Compound & Case & Functional & (0/−) charge transition level above the VBM [eV] & (0/−) charge transition level below the CBM [eV] & (−/2−) charge transition level above the VBM [eV] & (−/2−) charge transition level below the CBM [eV] \\
\hline
tetragonal yttrium niobate & Nb monovacancy & r2SCAN with HSE06 band edges & 2.10 & 3.36 & 2.28 & 3.18 \\